Calculated properties

DFT (PBEsol) run on RbInTe2, (101) thin film, about 8 Å thick finished: E_vac − E_CBM = 3.27 eV